Computed values

HSE06+D3(BJ) predicts that C3H20N4O10 (space group Fmm2) (remark: doubtful) has a hole eff. mass (directional harmonic avg.) of 5.946 m₀.
PET-OMAD-S (machine-learned potential) predicts that CaCu2Se2 (space group P-3m1) has a volume per atom of 18.8 Å3/atom.
PBEsol predicts that Pt5PbGe (space group P4/mmm) has a formation energy of -0.23 eV/atom.
r2SCAN+D3(BJ) predicts that Rb2TlCl5 (space group I4mm) has a 50th-percentile optical transition energy of 9.147 eV.